Calculations on NaMoSO (R3m, #160) (+1% biaxial strain in the (0001) plane) with r2SCAN yield a relative change in the (0001) interplanar spacing of -0.715 %.

Calculations on InGa3N3Sb (P3m1) (+2% biaxial strain in the (0001) plane) with rev-vdW-DF2 yield a relative change in the (0001) interplanar spacing of -0.681 %.

With PBEsol, we obtain for SnZrO3 (R3m) (+0.5% biaxial strain in the (0001) plane) a relative change in the (0001) interplanar spacing of -0.560 %.

With PBE, we obtain for HfTiC (R3m, #160) (+0.5% biaxial strain in the (0001) plane) a relative change in the (0001) interplanar spacing of -0.291 %.

Calculations on ordered Mo0.5W0.5S2 (P-6m2, #187) (-2% biaxial strain in the (0001) plane) with PBE+D3(BJ) yield a relative change in the (0001) interplanar spacing of 0.678 %.

Calculations on Fe2Ni3 (P-3m1, #164) (-4.5% biaxial strain in the (0001) plane) with PBE yield a relative change in the (0001) interplanar spacing of 0.803 %.

With PBE+D3(BJ), we obtain for In3GaSe3S (P3m1, #156) (+3% biaxial strain in the (0001) plane) a relative change in the (0001) interplanar spacing of -2.604 %.

Calculations on Pt3SSe5 (P3m1) (-1% biaxial strain in the (0001) plane) with PBE+D3(BJ) yield a relative change in the (0001) interplanar spacing of 1.518 %.